Computed values

When the neutral V_Fe defect in Mg2FeH6 (Fm-3m) (36 atoms per supercell, pure elements as reference) is calculated with r2SCAN, the defect formation energy is 6.9 eV.

When a freestanding sheet of GeBi2Se4 (R-3m) (number of layers: 2) is calculated with LDA, the energy of cleavage is 0.3 J m-2.

When CaPd4In2Sn (R-3m) is calculated with PET-OMat-S (machine-learned potential), the C44 is 14.65 GPa and the Poisson's ratio (Voigt–Reuss–Hill average) is 0.383.

We ran HSE06 on a LuFeNO(110) slab (P4/mmm) (t_film = 4.6 Å) and found that its magnetization M is 1.0 μB per atom.